When GaBN2 (space group P3m1, trigonal) is calculated with PET-MAD-S 1.6 (machine-learned potential), the K0 is 256 GPa. When Zr2Sn2S5Se3 (space group P3m1) is calculated with PET-OMat-S+D3(BJ) (machine-learned potential), the K0 is 40 GPa. We ran r²SCAN on Zr3Pd5 (space group P4/mmm, tetragonal) (at the lattice parameters of Ti3Pd5) and found that its K0 is 284 GPa. We ran PBEsol on ScNbMnFe (space group F-43m, cubic) and found that its K0 is 180 GPa. We ran MACE-MPA-0 (machine-learned potential) on NbAg2 (space group Immm, orthorhombic) and found that its K0 is 129 GPa. We ran r²SCAN on SrPdPb3 (space group I4mm, tetragonal) and found that its K0 is 52 GPa. When SrBaSb (space group I4/mmm, tetragonal) is calculated with PET-MAD-S 1.6 (machine-learned potential), the K0 is 29 GPa. When Zr4Si2CN (space group P-3m1, trigonal) is calculated with HSE06, the K0 is 173 GPa. When KScTe2 (space group R-3m, rhombohedral) is calculated with r²SCAN, the K0 is 33 GPa. We ran PET-MAD-S 1.6 (machine-learned potential) on MgSnBr6 (space group P312, trigonal) and found that its K0 is 32 GPa. When GdNiGe (space group P6_3/mmc, hexagonal) is calculated with PET-OMat-S (machine-learned potential) (remark: doubtful: it relaxed to a cell whose proportions differ from the given one's by over 8%), the K0 is 81 GPa. When BaMgAu2Zn (space group F222, orthorhombic) (F222-ordered) is calculated with PET-OMat-S (machine-learned potential), the K0 is 47 GPa.